Simulation summary

Within r²SCAN+rVV10, rhombohedral SnGe2Sb2Te6 in #160 (under 2 GPa pressure) is found to have a DOS within ~0.4 eV of E_F of 0.226 states/eV per atom.

orthorhombic AgCu2AsTe4 in #31 was studied in MGGAC, where its DOS within ~0.4 eV of E_F equals 0.253 states/eV per atom.

tetragonal Hf8CoRhZn2 in #139 was studied in DFT-LDA, where its DOS within ~0.4 eV of E_F equals 0.723 states/eV per atom and its max. atomic spin moment m_s equals 0.001 Bohr magnetons.

Within r²SCAN, Pd2Al3Sn in Pn-3m is found to have a DOS within ~0.4 eV of E_F of 0.337 states/eV per atom and a maximum phonon frequency at Γ (simulation cell) of 270.2 cm-1.

Within HSE, In7N3Sb4 in R3 is found to have a DOS within ~0.4 eV of E_F of 0.199 states/eV per atom.

orthorhombic Sr3Cu2O5 in #71 was studied in r²SCAN-L, where its DOS within ~0.4 eV of E_F equals 0.199 states/eV per atom.

Within r²SCAN+SOC, orthorhombic SrCaNb2B8 in #71 is found to have a DOS within ~0.4 eV of E_F of 0.271 states/eV per atom.

tetragonal Ba3Fe2S6 in #139 was studied in GGA-PBEsol (remark: not the ground state), where its DOS within ~0.4 eV of E_F equals 0.677 states/eV per atom, its spin polarization ratio near the Fermi energy equals -53.76 % and its max. atomic spin moment m_s equals 3.120 Bohr magnetons.